Crystal & Case & Theory & Remark & Result \\
\hline
silicon at the Σ17 (530) symmetric grain boundary with tilt axis [001] in body-centred cubic tungsten & solute concentration per unit boundary area: 1.14 nm⁻² & RPBE & the same calculation in r2SCAN missed its lab check & segregation energy from its most stable site in bulk W (negative if bound) (most stable site) -1.17 eV \\
gas-phase oxygen transfer Ir(hfac)(CO)2 + N2O → IrO(hfac)(CO)2 + N2 & hfac: hexafluoroacetylacetonate & transition-state theory with Eckart tunneling on ωB97M-V//ωB97X-D3(BJ) & this method missed its lab check on rates; a far lower saddle may exist & log10 of the reaction probability per collision (100 °C, high-pressure limit) -29.3; log10 of the reaction probability per collision (200 °C, high-pressure limit) -23.9; log10 of the reaction probability per collision (300 °C, high-pressure limit) -20.4; log10 of the reaction probability per collision (400 °C, high-pressure limit) -18.0 \\